At the r²SCAN+rVV10 level, FeW7B4 [Imma] (middle pair) shows a density of states within about 0.4 eV of the Fermi level of 0.462 states/eV per atom, a spin polarisation near the Fermi level of -9.62 %, a net spin moment of the cell of 4.599 μB and a largest spin moment on one atom of 2.469 μB. According to PBEsol, He(i)⁰ in Sc5Cu2 [C2/c] (calculated in a cell of 28 atoms) has a density of states within about 0.4 eV of the Fermi level of 0.987 states/eV per atom. According to mBEEF, Rh(Co) in CaCoSi [P4/nmm] (substituted fraction x = 1/8) has a density of states within about 0.4 eV of the Fermi level of 0.501 states/eV per atom. At the HSE12 level, V(Ge)⁰ in Zr3Nb2Ge3 [P6_3/mcm] (calculated in a cell of 32 atoms) shows a density of states within about 0.4 eV of the Fermi level of 0.417 states/eV per atom. At the r2SCAN level, Sc14Hf14Ir19Pd2 [P1] (near configuration) shows a density of states within about 0.4 eV of the Fermi level of 0.362 states/eV per atom. At the PBEsol level, Mn(Co) in Co2FeSi [Fm-3m] (substituted fraction x = 1/16) shows a density of states within about 0.4 eV of the Fermi level of 0.961 states/eV per atom, a spin polarisation near the Fermi level of -56.28 %, a net spin moment of the cell of 42.35 μB and a largest spin moment on one atom of 2.756 μB. At the LDA+SOC level, Rb2NbCl4Br2 [I4/mmm] shows a density of states within about 0.4 eV of the Fermi level of 0.751 states/eV per atom. According to PBEsol, CaCu9Cd2 [P4/mbm] has a density of states within about 0.4 eV of the Fermi level of 0.355 states/eV per atom. According to r2SCAN, Ir(Co) in NbCoAl5 [P4/mmm] (substituted fraction x = 1/4) has a density of states within about 0.4 eV of the Fermi level of 0.442 states/eV per atom. According to rev-vdW-DF2, a neutral Rh vacancy (site 1 of 2) in VWRh6 [P-6m2] (24-atom cell) has a density of states within about 0.4 eV of the Fermi level of 0.742 states/eV per atom. According to HSE12s, C(i)⁰ in CuSn2SeS3 [R-3m] (calculated in a cell of 28 atoms) has a density of states within about 0.4 eV of the Fermi level of 0.147 states/eV per atom. According to GFN1-xTB (tight binding), a two-dimensional structure of NbMoSe4 has a density of states within about 0.4 eV of the Fermi level of 0.704 states/eV per atom. At the HSE06 level, Ir4NbSn7 [Immm] (close pair) shows a density of states within about 0.4 eV of the Fermi level of 0.296 states/eV per atom. At the LDA level, Ge(Sn)⁰ in Sn2Ge3 [I4_1] (calculated in a cell of 30 atoms) shows a density of states within about 0.4 eV of the Fermi level of 0.066 states/eV per atom. At the HSE06 level, LaNiSb [P63/mmc] shows a density of states within about 0.4 eV of the Fermi level of 0.349 states/eV per atom. According to MS-B86bl, Ba3Fe2InO9 [P-3m1] has a density of states within about 0.4 eV of the Fermi level of 0.141 states/eV per atom, a spin polarisation near the Fermi level of 55.03 % and a largest spin moment on one atom of 2.953 μB. At the SOGGA11 level, N(i)⁰ in Mo4Pt3Ag [Cmm2] (calculated in a cell of 32 atoms) shows a density of states within about 0.4 eV of the Fermi level of 0.644 states/eV per atom. At the PBEsol level, WTi2Si2C5 [R3m] (remark: doubtful: the average over energy may be far from the value at the Fermi level itself, and can even change the other way) shows a density of states within about 0.4 eV of the Fermi level of 0.278 states/eV per atom. At the PBEsol level, Si(Ga) in AuGa [Pnma] (dopant: Si, 12.5%) shows a density of states within about 0.4 eV of the Fermi level of 0.255 states/eV per atom. At the r2SCAN level, NbCrTe5 [P2_1/m] shows a density of states within about 0.4 eV of the Fermi level of 0.258 states/eV per atom, a spin polarisation near the Fermi level of 24.85 % and a largest spin moment on one atom of 3.162 μB. According to r2SCAN, V(Nb)⁰ in Nb2Cr [I4/mmm] (calculated in a cell of 27 atoms) has a density of states within about 0.4 eV of the Fermi level of 1.107 states/eV per atom. At the HISS level, V(Ti)⁰ (next to 3 C and 2 N) in Ti8C3N4 [C2/m] (calculated in a cell of 30 atoms) shows a density of states within about 0.4 eV of the Fermi level of 0.210 states/eV per atom. According to PBEsol, Ir(Ga)⁰ in Zr4IrGa [P4/mcc] (calculated in a cell of 24 atoms) has a density of states within about 0.4 eV of the Fermi level of 1.199 states/eV per atom. At the r²SCAN+SOC level, Si substituting for Sb in Ti2Ni9Sb [P4/mmm] (1 in 4) shows a density of states within about 0.4 eV of the Fermi level of 0.441 states/eV per atom.